DFT results

When the noncentrosymmetric orthorhombic Pca2₁ polymorph of HfO2 ((001) film at 0% biaxial strain, single domain, axis 1 the long one and 3 along the polarization as counted from fluorite) is calculated with DFT (LDA) (remark: not checked against measurements), the stiffness matrix element C11 is 434 GPa, the stiffness matrix element C22 is 420 GPa, the stiffness matrix element C33 is 404 GPa, the stiffness matrix element C23 is 141 GPa, the stiffness matrix element C13 is 136 GPa and the stiffness matrix element C12 is 174 GPa. We ran DFT (PBEsol) on polar orthorhombic (Pca21) ZrO2 with Se on 1.56% of the anion sites (stress-free, Zr32O63Se cell, single domain, axis 1 the long one and 3 along the polarization as counted from fluorite) (remark: not checked against measurements) and found that its stiffness matrix element C11 is 352 GPa, its stiffness matrix element C22 is 355 GPa, its stiffness matrix element C33 is 344 GPa, its stiffness matrix element C23 is 122 GPa, its stiffness matrix element C13 is 106 GPa and its stiffness matrix element C12 is 146 GPa.